## monoclinic HfO₂, vacancy-tin pair (VO–SnHf), on the O site with 3 Hf neighbours at a mean 2.08 Å, net spin 0 μB at charge 0 and 1 μB at charge -1
hybrid DFT (HSE06) results
remark: such values missed their lab check
relaxation energy in charge state 0, from the equilibrium geometry of charge state -1: 0.95 eV
Huang-Rhys parameter for charge state 0, from the relaxed geometry of charge state -1: 29
effective phonon frequency ħΩ for charge state 0 in the 0/-1 configuration coordinate diagram: 26 meV
relaxation energy in charge state -1, from the equilibrium geometry of charge state 0: 1.01 eV
Huang-Rhys parameter for charge state -1, from the relaxed geometry of charge state 0: 34
effective phonon frequency ħΩ for charge state -1 in the 0/-1 configuration coordinate diagram: 24 meV